Simulation summary

## initially clean Al(111) with 14.5 Cl atoms added per nm², recoil ejection of AlCl from the surface, kick along the outward normal to the group fragment of 1 Al and 1 Cl as a whole with ligands that it shared with its neighbours, which has 8 Al-Al and 1 Cl-Al bonds to the surface and whose Al lies 5.68 Å below the highest atom, 0.83 nm² cell at 0 K, one trajectory after a recoil of 11.31 eV, the departing fragment being the kicked atoms with any ligands that hung on them, less any that have broken away
r2SCAN molecular dynamics results
force pulling the departing fragment back (at 8.97 fs): 2.07 eV/Å
force pulling the departing fragment back (at 18.46 fs): 4.05 eV/Å
force pulling the departing fragment back (at 28.52 fs): 6.09 eV/Å
force pulling the departing fragment back (at 41.18 fs): 5.38 eV/Å
force pulling the departing fragment back (at 59.81 fs): 1.73 eV/Å
force pulling the departing fragment back (at 83.73 fs): 1.35 eV/Å

## aminated monoclinic HfO2(001), with 3.8 bridging NH2 and 3.8 bridging OH per nm², then modified (added HCl: 5.7 per nm²), recoil ejection of Cl from the surface, kick along the outward normal to the Cl atom, which has no covalent bonds to the surface and lies 0.08 Å below the highest atom, 1.06 nm² cell at 0 K, one trajectory after a recoil of 1.248 eV, the departing fragment being the kicked atoms with any ligands that hung on them, less any that have broken away
r2SCAN molecular dynamics results
remark: may be off, as the trajectory didn't conserve energy well
force pulling the departing fragment back (at 20.8 fs): 0.54 eV/Å
force pulling the departing fragment back (at 41.8 fs): 0.70 eV/Å
force pulling the departing fragment back (at 70.3 fs): 0.62 eV/Å
force pulling the departing fragment back (at 104.8 fs): -0.40 eV/Å
force pulling the departing fragment back (at 136.3 fs): 0.82 eV/Å
force pulling the departing fragment back (at 179.8 fs): 0.11 eV/Å

## HF-modified (7.2 nm⁻²) reconstructed a-Al2O3 surface with OH, recoil ejection of AlF2 from the surface, outward normal recoil of the entire AlF2 group, E = 11.28 eV (1 Al-O + 2 Al-F bonds to the substrate, Al depth 1.99 Å from the topmost atom), 1.11 nm² lateral cell, 0 K, 1 trajectory, ejected fragment = kicked atoms + ligands carried along − any that split off
r2SCAN molecular dynamics results
remark: may be off, as the trajectory didn't conserve energy well; a learned potential made the glass
force pulling the departing fragment back (at 10.3 fs): 4.80 eV/Å
force pulling the departing fragment back (at 19.3 fs): 5.02 eV/Å
force pulling the departing fragment back (at 31.3 fs): 4.34 eV/Å
force pulling the departing fragment back (at 46.3 fs): 2.93 eV/Å
force pulling the departing fragment back (at 62.8 fs): -0.23 eV/Å
force pulling the departing fragment back (at 82.3 fs): 1.93 eV/Å

## bare α-quartz SiO2(0001) surface, its dangling bonds closed by Si–O–Si bridges, with HF added (3.5 per nm²), recoil ejection of SiF(OH) from the surface, single trajectory, 19.79 eV kick to the whole SiF(OH) group along the outward normal (2 Si-O surface bonds, Si 2.08 Å below the topmost atom), 1.44 nm² cell at 0 K, fragment taken as the kicked atoms with the ligands they carried, less any lost on the way
r2SCAN molecular dynamics results
force pulling the departing fragment back (at 184.09 fs): 1.67 eV/Å